First-principles data

Crystal, Symmetry, Theory, net magnetic moment μ [μB per atom]
D019 Ti3Ga, P63/mmc, r²SCAN, 0.00
ilmenite-type zinc metastannate, "R-3, No. 148", HSE06, 0.00
intermetallic MoZn3, "Pm-3m, No. 221", PBEsol, 0.00
scandium rhodium silicide (ScRhSi2), "Pnma, No. 62", r²SCAN, 0.00
calcium palladium antimonide (Ca3Pd6Sb5), "Pmmn, No. 59", r²SCAN, 0.00
Ge2Ta2O7, Cmc21, HSE06, 0.00
HgNO3, P21, r²SCAN, 0.00
barium palladium germanide (Ba2Pd5Ge4), "Cmce, No. 64", r²SCAN, 0.00